Calculated properties

1. ferroelectric orthorhombic HfO2, Zr at the Hf position neighboring an O monovacancy, charge -1, spin 1/2, on the O site with 4 Hf at a mean 2.18 Å, about C1 symmetry, nucleus: Hf with 6 O at 2.04 to 2.22 Å, 3.36 Å from the atom with the most spin: r2SCAN on HSE06 geometries (remark: hardly checked against measurements for such a metal; the electron may be partly the host's own; the orbital term is left out, and may be large; the isotropic part lacks core polarization) ¹⁷⁷Hf Fermi contact hyperfine interaction 68.6 MHz, dipolar ¹⁷⁷Hf hyperfine coupling constant T (A∥ = a_iso + 2T) 5.28 MHz